Simulation summary

## bare Cu(111) versus amorphous SiO2 with 4.1 OH per nm², initial uptake of HfCl4 after the inhibitor acetylacetone (enol) (100 Pa; a layer with a one-molecule gap in each cell wherever it stays), precursor at 10 Pa
transition-state theory on optB88-vdW//r2SCAN+rVV10 (no better than guessing on published processes) results
remark: r2SCAN+rVV10 missed its lab check on sticking probabilities; first steps on ideal surfaces, not a film's selectivity; one patch of a glass that a learned potential made; the limits are for a further step that takes 1 s or no time; the slab has a lower form; this approach missed its lab check on selectivity; uptake on Cu(111) may be too high
lower limit of log10 r_uptake(Cu(111)) − log10 r_uptake(SiO₂) at 150 °C: -8.1
lower limit of log10 r_uptake(Cu(111)) − log10 r_uptake(SiO₂) at 250 °C: -9.6
lower limit of log10 r_uptake(Cu(111)) − log10 r_uptake(SiO₂) at 350 °C: -10.5
maximum log10 ratio of uptake rates, Cu(111) over SiO₂, at 150 °C (upper bound): 0.0
maximum log10 ratio of uptake rates, Cu(111) over SiO₂, at 250 °C (upper bound): 0.0
maximum log10 ratio of uptake rates, Cu(111) over SiO₂, at 350 °C (upper bound): 0.0